[GGA-PBEsol] intermetallic Ba2Sr2Tl (#139): heat of formation = -0.20 eV atom⁻¹
[GGA-PBEsol] hafnium tantalum lead telluride (HfTaPb5Te) (#129): heat of formation = -0.15 eV atom⁻¹
[r²SCAN] PbTiF6 (F-43m): heat of formation = -3.19 eV atom⁻¹
[rev-vdW-DF2] WMoTe4 (P-6m2): heat of formation = -0.15 eV atom⁻¹
[r²SCAN] α-PbO2-type IrO2: heat of formation = -0.86 eV atom⁻¹ [measured: IrO2 (P42/mnm): formation enthalpy -250 kJ/mol]
[r²SCAN] Ti2Pd3Pt3 (R-3m): heat of formation = -0.81 eV atom⁻¹
[r²SCAN] intermetallic MnPd2Zn (#139): heat of formation = -0.57 eV atom⁻¹
[r²SCAN+D4] AlPBr5Cl3 (#146): heat of formation = -0.92 eV atom⁻¹
[HSE] intermetallic CsBaBi (#62): heat of formation = -0.84 eV atom⁻¹
[r²SCAN] sodium hafnium molybdenum oxide (Na8HfMo6O24) (#14): heat of formation = -2.33 eV atom⁻¹
[r²SCAN+rVV10] gold scandium chloride (Au3ScCl6) (#148): heat of formation = -1.16 eV atom⁻¹
[r²SCAN] lanthanum rhodium hydride (LaRhH3) (#11): heat of formation = -0.66 eV atom⁻¹
[r²SCAN] copper phosphide (Cu3P) (#194): heat of formation = -0.01 eV atom⁻¹ [measured: Cu3P (P63cm): formation enthalpy -125 kJ/mol]
[r²SCAN+rVV10] Bi2TeSeS (#160): heat of formation = -0.37 eV atom⁻¹
[HSE] SrPb2Sb2 (P-3m1): heat of formation = -0.49 eV atom⁻¹
[r²SCAN+rVV10] intermetallic Li3Au (#225): heat of formation = -0.35 eV atom⁻¹
[HSE] CaAgAs (P-62m): heat of formation = -0.87 eV atom⁻¹
[r²SCAN] Na2ZnO4H4 (#14): heat of formation = -1.40 eV atom⁻¹
[r²SCAN+rVV10] SiO5S (#15): heat of formation = -1.95 eV atom⁻¹
[r²SCAN] La4CH2Br2 (#166): heat of formation = -1.07 eV atom⁻¹
[r²SCAN] rubidium calcium rhodium hydride (RbCaRhH6) (#216): heat of formation = -0.47 eV atom⁻¹
[r²SCAN] zirconium hydride (ZrH3) (#194): heat of formation = -0.46 eV atom⁻¹
[r²SCAN] lutetium magnesium nickel boride (LuMgNi2B8) (#38): heat of formation = -0.38 eV atom⁻¹
[r²SCAN] silver gold iodide (Ag2AuI3) (#156): heat of formation = -0.17 eV atom⁻¹